amorphous SiO2 surface with 4.1 fluorine atoms per square nanometer, etch step (*O)SiF3 + HF(g) → *OH + SiF4(g) (HF breaking the last Si-O back bond; once the site has reacted with 1 HF), Si site, reactant r(Si-F) = 1.56, 1.57, 1.57 Å and r(Si-O) = 1.61 Å, rupture of the 1.61 Å bond, A_cell = 1.45 nm²; HSE06-D3(BJ)//r²SCAN+rVV10 with a ωB97M-V cluster correction (remark: not checked against measurements; one patch of a glass that a learned potential made; one site of one small amorphous model; the surface is metastable, as it has a lower form); adsorption energy E_ads before reaction (negative = exothermic) -0.23 eV; energy of reaction for infinitely separated reactants and products -0.25 eV; E(adsorbed products) − E(separated reactants) -0.44 eV; desorption energy of the gas-phase product 0.19 eV
β-Si3N4(0001) with surface densities of 6.0 NH2/nm² and 6.0 NH/nm², etch step (*N)2SiF2 + H2(g) → (*N)SiHF2 + *NH (H2 breaking the Si-N back bond; once the site has reacted with 1 HF; the site also has a dative bond to *NH2), A = 1.50 nm² per surface cell; ωB97M-V//r²SCAN+rVV10 (remark: not checked against measurements); E_ads before reaction (negative = bound) -0.10 eV
Cl-covered Si(001)-2×1, strained by −3.0% in its plane, reaction SiCl2(g) + Cl* → SiCl3* (insertion in a surface bond) at a surface Si atom, 2.22 nm² cell; RPBE//r²SCAN+rVV10 (remark: not checked against measurements); E_ads before reaction (negative = bound) 0.14 eV; energy change on going from the separated reactants to the product 0.00 eV
amorphous HfO2 surface with an OH density of 6.7 nm⁻², etch step *Hf + *OH + HBr(g) → *Hf-Br + H2O(g) (HBr turning OH into H2O), A = 1.19 nm² per surface cell; RPBE//r²SCAN+rVV10 (remark: not checked against measurements; one patch of a glass that a learned potential made); E_ads before reaction (negative = bound) 0.07 eV; reaction energy at infinite separation of both reactants and products -0.44 eV; best-site net reaction energy including product desorption, relative to the separated reactants -0.66 eV; reaction energy to the adsorbed products, referenced to the separated reactants, excluding desorption -0.39 eV; product desorption energy -0.05 eV
chlorine-covered germanium (001) 2×1 surface, reaction H(g) + Cl* → HCl(g) (abstraction by a radical) at a surface Ge atom, lateral cell area of 2.56 nm²; HSE06-D3(BJ)//r²SCAN+rVV10 with a ωB97M-V cluster correction (remark: not checked against measurements); E_ads before reaction (negative = bound) 0.01 eV; E_rxn (separated products vs. separated reactants) -0.93 eV; reaction energy to the adsorbed product state, referenced to the separated reactants, before desorption -1.19 eV; desorption energy of the gaseous product 0.26 eV